First-principles data

[Hf(C<sub>6</sub>H<sub>5</sub>O<sub>2</sub>)(OH)(H<sub>2</sub>O)<sub>5</sub>]²⁺ in aqueous solution, dodecahedral, singlet, ligand bound by 1 phenolic O and 1 phenolic OH, protonated at coordinated phenolic O; ligand, in any protonation state: catecholate by B3LYP-D4/C-PCM with 12 explicit outer waters → mean bond length from Hf to the ligand's phenolic O 2.116 Å, mean bond length from Hf to the ligand's phenolic OH 2.331 Å, average Hf–O(hydroxide) bond length 2.070 angstrom, mean bond length ⟨Hf–O<sub>w</sub>⟩ 2.270 angstrom, number of solute–outer water hydrogen bonds with the solute as donor 10, number of H-bonds accepted from outer-shell waters 3